Mg2GePCl5 (P3m1, no. 156); DFT-HSE06; theoretical direct band gap 3.49 eV
TiRuIrIn (R-3m, no. 166); DFT-r2SCAN; net magnetic moment μ 0.0 μB per atom
Sc3Ta2N6 (C2/m); DFT-PBEsol; cell volume per atom 11 A^3/atom
IrTeI (P21/m, no. 11); r²SCAN+rVV10; cell volume per atom 28 A^3/atom
ThCoSn (P-62m); DFT-r2SCAN; room-temperature resistivity 65 micro-ohm cm
Sr2Mg3PdZn4 (Pmm2, no. 25); DFT-PBEsol; cell volume per atom 22 A^3/atom
MgRhH (Pmma, no. 51); DFT-r2SCAN; electrical resistivity due to phonon scattering at 300 K along the least resistive direction 9.24 micro-ohm cm
Cs2NaAlP2 (Ibam, no. 72); vdW-DF3-opt2; net magnetic moment μ 0.0 μB per atom